PBEsol gives a rhombohedral Sr2LaRh(11-20) slab in R3m (4.1 Å thick film) (remark: doubtful: the cells may differ in a second way, such as a distortion that only some of them made, so their differences needn't come from the stated change) an E_surf of 0.45 J/m^2.
HSE06 gives a trigonal Fe7GaAl4(10-10) slab in P-3m1 (7.0 Å thick film) (remark: doubtful: it includes the strain energy of another functional's geometry) an E_surf of 1.90 J/m^2.
r2SCAN+rVV10 predicts that a monoclinic LaCrOSe2(010) slab in C2/m (5.8 Å thick film) (remark: doubtful: it includes the strain energy of another functional's geometry) has an E_surf of 1.21 J/m^2.
r2SCAN predicts that a monoclinic Y2LuScO6(001) slab in P2_1/c (8.6 Å thick film) has an E_surf of 1.41 J/m^2.
PBEsol predicts that the (010) surface of Cu2SiSeTe2 in Cmc21 (10.5 Å film) has an E_surf of 0.19 J/m^2.
GAM predicts that a tetragonal Ag2ZnIn(100) slab in I4/mmm (8.3 Å thick film) (remark: doubtful: it includes the strain energy of another functional's geometry) has an E_surf of 0.67 J/m^2.
r2SCAN+rVV10+SOC gives a tetragonal Ti3Ru2Pt(101) slab in P4/mmm (8.8 Å thick film) an E_surf of 2.83 J/m^2.
HSE06 gives the (100) surface of Ta10W in C2/m (5.8 Å film) (remark: doubtful: it includes the strain energy of another functional's geometry) an E_surf of 3.00 J/m^2.